DFT results

SnNbMoS6 [P3m1] by r2SCAN+rVV10 -> D_calc 4.598 g/cm3, nearest-neighbor distance averaged over all atoms 2.485 Å, a-axis lattice constant 3.439 Å, lattice constant c 17.63 Å, ⟨d⟩ from the Nb site to its 6 NNs 2.488 Å
SrAg4Zn [P-6m2], +2% biaxial strain in the (0001) plane by WC (remark: doubtful) -> DOS within ~0.2 eV of EF 0.438 states/eV per atom
Li4Ga4Se7Te [P3m1] by r2SCAN+D3(BJ) -> formation energy from the elements -0.60 eV/atom
hexagonal SrHOCl [P6₃mc] by PBEsol -> volume 18.1 A^3/atom
orthorhombic Ta₁₂RhAuSb₂ [Pmm2], (001) biaxial strain, ε = -0.8% by r²SCAN -> a-axis lattice constant 5.185 Å, unit-cell parameter b 5.186 Å, lattice constant c 10.50 Å, D_calc 15.97 g/cm3, nearest-neighbor distance averaged over all atoms 2.651 Å, d_min(Ta–first shell) 2.508 Å
tetragonal K₃MnCl₅ [I4/mcm], ferromagnetic (101) planes stacked antiferromagnetically by r²SCAN -> D_calc 2.285 g/cm3, nearest-neighbor distance averaged over all atoms 2.721 Å
orthorhombic In₆AsSb₅ [Pmm2] by PBEsol+D3(BJ) (remark: doubtful: it includes the strain energy of another functional's geometry) -> formation energy from the elements 0.00 eV/atom
ZrTiFe2Ir2In2 [P-4m2] by revTPSS -> DOS within ~0.2 eV of EF 0.260 states/eV per atom
tetragonal Pd₄Ag₃Al [I4/mmm] by r2SCAN+SOC -> DOS within ~0.2 eV of EF 0.223 states/eV per atom
tetragonal FeRh₄Zn₂Sn [P4/mmm] by HSE06 -> DOS within ~0.2 eV of EF 0.144 states/eV per atom, spin polarization near the Fermi level -19.29 %, largest local spin magnetic moment μ_spin 3.749 Bohr magnetons
tetragonal CaB₂Se₄ [I4/m], at the lattice parameters of CaB₂S₄ by r²SCAN -> computed band gap 1.83 eV
rhombohedral Sb₄S₃ [R-3m], (0001) biaxial strain, ε = +1% by rev-vdW-DF2 -> volume 26.2 A^3/atom
Gd2B3C2 [Cmmm], -0.75% uniaxial strain along [001] by PBEsol -> volume 12.0 A^3/atom
FeSn4 [P4/mcc] by r²SCAN (remark: doubtful) -> volume 22.7 A^3/atom
tetragonal Ba₂ZrTiO₆ [P4/mmm] by mBJ -> median ħω of optical transitions 8.108 eV
tetragonal La₂NiIn₄Ge₂ [I4/mmm] by vdW-DF2 -> volume 27.2 A^3/atom